## Y2O2Te (I4/mmm), -1% biaxial strain in the (110) plane
EV93 results
remark: doubtful
effective mass of electrons: 1.78 m_0

## Y<sub>6</sub>ScInN<sub>8</sub> (P2/m), biaxial ε<sub>∥</sub> = -1.5%, (100) plane
r2SCAN results
calculated VBM–CBM gap: 0.9 eV

## CdGaSiN3 (Cc)
MACE-MPA-0 (machine-learned potential) results
Voigt–Reuss–Hill shear modulus: 85.03 GPa
Young's modulus (Voigt–Reuss–Hill average): 217.0 GPa
Poisson's ratio from the Hill-averaged bulk and shear moduli: 0.276
v<sub>L</sub> (polycrystal): 6.879 km/s
aggregate shear-wave velocity V<sub>S</sub>: 3.825 km/s
Debye temperature Θ<sub>D</sub> from the average sound velocity: 553.8 K

## C<sub>3</sub>H<sub>3</sub>BrN<sub>2</sub>O<sub>3</sub> (P2<sub>1</sub>/m), biaxial ε<sub>∥</sub> = +0.5%, (100) plane
HSEsol results
calculated smallest valence-to-conduction band gap at the same k-point: 4.285 eV

## Ni<sub>7</sub>Ge<sub>3</sub>Si (P-6m2)
HSE06 results
volume per atom: 12 Å3/atom

## Ag2CuAl6 (Immm)
HSE06 results
calculated VBM–CBM gap: 0.0 eV

## LaAlSi<sub>2</sub> (P-3m1)
WC results
remark: doubtful: it includes the strain energy of another functional's geometry
formation energy: -0.5 eV atom⁻¹

## AgFeS2 (P63/mmc)
PBEsol results
N(E) within ~0.2 eV of E<sub>F</sub>: 0.936 states/eV per atom
spin polarization near E<sub>F</sub>: -90.64 %
highest spin moment of any atom: 0.899 Bohr magnetons

## chalcopyrite copper aluminium disulphide, biaxial ε<sub>∥</sub> = -0.5%, (001) plane
PET-MAD-S 1.6 (machine-learned potential) results
E<sub>strain</sub>: 0.256 meV atom⁻¹
mean biaxial stress (tension positive): -0.436 GPa

## Co<sub>5</sub>Al<sub>6</sub> (Immm)
PBEsol results
Debye temperature Θ<sub>D</sub> from the average sound velocity: 624.7 K

## FeZnZr<sub>2</sub>O<sub>6</sub> (R3)
HSE06 results
net magnetization: 0.4 μB/atom

## ordered ZrS<sub>1.5</sub>Se<sub>0.5</sub> (Fmm2), at 16 GPa
GFN1-xTB (tight binding) results
volume per atom: 17 Å3/atom